DFT results

crystal & space group & method & result & observed \\
\hline
rhombohedral potassium gold arsenide (K$_3$Au$_3$As$_2$) & R$\bar{3}$m & r²SCAN & formation energy per atom -0.58 eV atom⁻¹ & - \\
TlMo3Te3 & P63/m & r2SCAN+rVV10 & magnetic moment 0.00 Bohr magnetons per atom & - \\
3R-MoSe$_2$ & R3m & r²SCAN & minimum direct band gap in r2SCAN (starting point of the model) 1.47 eV & MoSe2 (2H, P63/mmc): smallest direct gap 1.69 eV (single crystal, 77 K, A exciton series limit, E perpendicular to c, exciton absorption series) \\
trigonal mercury palladium telluride (HgPd$_2$Te$_3$) & P$\bar{3}$m1 & r²SCAN & unscreened plasma frequency ω$_p$ from the r²SCAN functional 2.49 eV; ρ(300 K) for 8 nm × 8 nm wire from r2SCAN 109.8 micro-ohm cm; ρ$_{ph}$(77 K) from Ziman's resistivity formula 14.27 micro-ohm cm; temperature coefficient of the phonon-limited resistivity at room temperature in r2SCAN 0.342 % per K; electron transport lifetime τ$_{tr}$ at room temperature (Drude model, r2SCAN) 12.1 fs; r2SCAN electrical resistivity anisotropy ratio (max/min) 1.1 & - \\
tetragonal Sc$_2$PtAu intermetallic & P4/mmm & r²SCAN & solar absorptance α$_s$ (flat surface) 37 %; −Re(ε)/Im(ε) at a wavelength of 633 nm 0.95; reflectance R at λ = 633 nm 59 %; luminous transmittance in daylight (10 nm film) 61 %; reflectance difference between polarizations at 633 nm 2 points; ratio of the second-largest to the largest principal plasma energy 1 & - \\
orthorhombic calcium rhodium silicide (CaRhSi$_2$) & Cmcm & linear response in PBEsol & λ$_e$-ph 0.83 & - \\
monoclinic ordered Sr$_{0.5}$Ca$_{0.5}$I$_{0.5}$Br$_{1.5}$ & P2$_1$ & r²SCAN & clamped-ion dielectric permittivity ε(∞) 3.45 & - \\
BaPtN & P42/mmc & r²SCAN & density ρ 9.13 g cm⁻³; ΔE vs. competing phases -5 meV per atom; E$_{coh}$ per atom 4.94 eV atom⁻¹; DOS(E$_F$) 0.28 per eV per atom & - \\